r2SCAN-D4/SMD//B3LYP-D4 predicts that the reaction in water in which H₂O₂ oxidizes the Si–C bond of Si(OH)F₂-CH₃ (a molecular model of an organosilicate low-k material) (3 additional explicit water molecules, 1 M etchant, stepwise oxidation) (remark: this method missed its lab check; the change with temperature is unreliable) has a base-10 logarithm of the per-bond Eyring rate in s⁻¹ at 80 °C and an etchant concentration of 1 mol L⁻¹ of -1.7.